With rVV10, we obtain for ordered HfSe1.25S0.75 [Pm] an incompressibility of 36 GPa.